wurtzite gallium(III) nitride (P6_3mc, No. 186), fluorine incorporated on the nitrogen sublattice next to manganese incorporated on the gallium sublattice, charge +1, spin 5/2, about Cs symmetry, nucleus: N with 3 Ga at 1.90 to 1.92 Å and 1 Mn at 2.03 Å, 2.03 Å from the atom with the most spin
functional: r2SCAN on HSE06 geometries
remark: in a test radical the isotropic part was over 25% off the all-electron value
¹⁴N Fermi contact hyperfine constant: 1.74 MHz
nitrogen-14 anisotropic hyperfine parameter (A∥ − a)/2: 0.33 MHz